* rhombohedral AgZn$_{2}$Ga (R3m): r²SCAN+rVV10 (remark: doubtful: it includes the strain energy of another functional's geometry) ΔE$_{f}$ 0.03 eV/atom
* trigonal CaScCu$_{2}$Al$_{2}$ (P$\bar{3}$m1): LDA ΔE$_{f}$ -0.36 eV/atom
* rhombohedral NaCuAl$_{2}$O$_{4}$ (R$\bar{3}$m), SL with (m, n) = (1, 1): LAK computed energy band gap 1.72 eV
* rhombohedral Al$_{4}$BAs$_{5}$ (R3m): GFN1-xTB (tight binding) softest optical mode frequency at q = 0 (negative if unstable) 21.52 cm-1
* MgZn4Se5 (I-4m2), -3% biaxial strain in the (001) plane: vdW-DF2 E$_{strain}$ 9.523 meV atom⁻¹, average in-plane stress (tensile positive) -1.984 GPa
* stannite-type Cu$_{2}$CdSiTe$_{4}$, +0.5% isotropic strain within the (001) plane: HSE06 V/N 28.4 A^3/atom
* tetragonal Ti$_{3}$Ir$_{2}$Pt (P4/mmm), -2.4% isotropic strain within the (001) plane: PET-OMAD-S (machine-learned potential) (remark: without LO-TO splitting) maximum zone-center phonon frequency (no LO-TO splitting) 286 cm-1
* monoclinic Ba$_{3}$Mg$_{2}$ZnCu$_{6}$ (C2/m): LDA V/N 21.9 A^3/atom
* monoclinic BaCaSnF$_{8}$ (Cm): r²SCAN+D3(BJ)-ATM CBM effective mass 0.76 m_0
* tetragonal Pb$_{6}$ZnTe$_{7}$ (I4/mmm): HSE06 V/N 33.4 A^3/atom
* orthorhombic InAsO$_{4}$ (Cmmm): SevenNet-0 (machine-learned potential) (remark: without LO-TO splitting) maximum zone-center phonon frequency (no LO-TO splitting) 762 cm-1
* Sc4SbTe4 (C2/m): r²SCAN shortest Te–neighbor distance in the first coordination shell 2.902 Å, longest Te bond length in the first coordination shell 2.975 Å
* tetragonal Li$_{2}$BrClF$_{8}$ (P$\bar{4}$): PBEsol shear modulus (VRH average) 4.29 GPa, Hill Young's modulus E$_{H}$ 11.05 GPa, maximum phonon frequency at Γ (simulation cell) 569.7 cm-1, mixing energy relative to LiBrF$_{4}$ and LiClF$_{4}$ in the I$\bar{4}$ structure 1.506 meV atom⁻¹, ν$_{VRH}$ 0.289, polycrystalline longitudinal sound velocity 2.421 km/s
* Fe9Ge (C2/m), at 10 GPa: PBEsol computed energy band gap 0.00 eV
* cubic Pt$_{4}$AlGa$_{3}$Ge$_{4}$ (P$\bar{4}$3m), [001] axis strained uniaxially by -2%: r²SCAN density ρ 10.30 g/cc, mean nearest-neighbour distance 2.566 Å, shortest Al–neighbor distance in the first coordination shell 2.542 Å, longest Al bond length in the first coordination shell 2.542 Å, average transverse strain 0.867 %
* cubic LiTiRhGe (F$\bar{4}$3m), cell parameters taken from LiHfRhGe: r²SCAN mean nearest-neighbour distance 2.676 Å, avg. NN distance at the Ti site (8 neighbors) 2.676 Å
* cubic TiRhCoZn (F$\bar{4}$3m), under 20 GPa: HSE06 softest optical mode frequency at q = 0 (negative if unstable) 265.2 cm-1
* monoclinic CoRhO$_{4}$ (P2/m): HISS net magnetic moment μ 0.33 μB per atom
* tetragonal AgTi$_{4}$ (I4/mmm), shear strain of +3% between the [100] and [001] directions: HSE06 (remark: without LO-TO splitting) maximum zone-center phonon frequency (no LO-TO splitting) 273 cm-1
* orthorhombic Ta$_{3}$V$_{3}$Se$_{4}$ (Amm2): vdW-DF3-opt1 ΔE$_{f}$ -0.50 eV/atom
* tetragonal LuZrGe (P4/nmm): r²SCAN+D3(BJ)-ATM V/N 21.9 A^3/atom
* tetragonal Ge (I4/mmm): mBJ+SOC computed energy band gap 0.23 eV
* orthorhombic Sc$_{3}$As$_{2}$S (Immm), under 15 GPa: PET-MAD-S 1.6 (machine-learned potential) softest optical mode frequency at q = 0 (negative if unstable) 97.07 cm-1
* rhombohedral YZnPO (R$\bar{3}$m), shear strain of +6.75% between the [1$\bar{1}$00] and [11$\bar{2}$0] directions: HSE06 mean nearest-neighbour distance 2.294 Å, shortest P–neighbor distance in the first coordination shell 2.353 Å, longest P bond length in the first coordination shell 2.559 Å